Calculated properties

Crystal; Space group; System; Method; Remark; Result
monoclinic HfO2; -; Ta(i) migration, q=+2, unpaired electrons: 1; RPA+ on HSE06's orbitals; this method missed its lab check; migration energy Em parallel to [1 0 1] 2.75 eV
monoclinic ZrO2; P21/c, no. 14; He(i) migration, q=0; hybrid DFT (HSE06); -; migration barrier in the (1 0 0) plane 1.54 eV
corundum Al2O3; -; Sn(i) migration, q=+4; RPA+ on HSE06's orbitals; "1 of the search's elastic bands or relaxations gave no result, which could hide a lower path; In r2SCAN a form with the displaced host atom further from the guest, or the host further rearranged, lies up to 0.4 eV below the lowest compact form; r2SCAN's value in the smaller cell, where this and the later corrections are taken, differs from the larger cell's by 0.21 eV; this method missed its lab check"; migration energy Em for 3D transport 3.99 eV
rock-salt MgO; -; C(i) migration, q=0, unpaired electrons: 2; RPA+ on HSE06's orbitals; this method missed its lab check; migration energy Em for 3D transport 2.96 eV
β-Ga2O3; -; Cl–vacancy pair moving on the O sublattice, q=+1; DFT (r2SCAN); this method missed its lab check; migration energy Em parallel to [0 1 0] 3.76 eV
InGaZnO4; P2/m; Li migration by the interstitial mechanism, ordered crystalline, charge +1; hybrid DFT (HSE06); -; E_mig along [0 1 0] 0.31 eV
ordered zinc-blende Si0.5Ge0.5; -; Hf(i) migration, q=+1, unpaired electrons: 3; RPA+ on HSE06's orbitals; "If the spin changes on the way, to 1 unpaired electrons, the barrier in r2SCAN could be as low as 1.88 eV; If the spin changes on the way, to 1 unpaired electrons, the barrier in HSE06 could be as low as 1.95 eV; The program warned of gap_may_close"; migration energy Em for 3D transport 2.22 eV
wurtzite AlN; P63mc, no. 186; Zr(i) migration, q=+4; DFT (r2SCAN); In r2SCAN a form with the displaced host atom further from the guest, or the host further rearranged, lies up to 0.6 eV below the lowest compact form; "migration barrier in the (0 0 1) plane 1.83 eV; upper-bound migration barrier for 3D percolation 2.18 eV"
orthorhombic YF3; Pnma, no. 62; Ga(i) migration, q=+3; hybrid DFT (HSE06); -; E_mig along [0 1 0] 1.93 eV
wurtzite ZnO; P63mc, no. 186; Cu(i) migration, q=+1; DFT (r2SCAN); -; "migration barrier in the (0 0 1) plane 0.47 eV; upper-bound migration barrier for 3D percolation 0.80 eV"
rock-salt PbSe; Fm-3m, no. 225; migration of the Se vacancy, ion charge: -2, path: the easiest; r2SCAN+rVV10 on a learned potential's paths; -; diffusion energy barrier 1.71 eV
ordered zinc-blende In0.5Ga0.5As; -; Au(i) migration, q=+1; CCSD(T) embedded in RPA+; "The program warned of gap_may_close; The region's orbitals weren't clearly set apart from the rest in both structures, so the two regions may not be alike"; migration barrier in the (0 0 1) plane 0.49 eV